Computed values

niobium disilicide (P6_222), Nb-on-Si antisite (NbSi) by PBEsol + dilute-defect thermodynamics (remark: not checked against measurements) → effective energy of formation of the defect at low temperature, stoichiometric crystal 3.32 eV
Al3Ni5 (Cmmm), cell chosen so that a < b by r²SCAN + Boltzmann transport (remark: this method missed its lab check) → a-axis electron mean free path at 295 K, ρλ/ρ_ph 9.93 nm, electron mean free path in the b direction at 295 K, as the ρλ product over the electron-phonon resistivity 9.85 nm, electron mean free path in the c direction at 295 K, as the ρλ product over the electron-phonon resistivity 10.1 nm, current-weighted electron mean free path along the a axis at 295 K 11.2 nm, current-weighted electron MFP along b at 295 K 10.9 nm, current-weighted electron MFP along c at 295 K 11.0 nm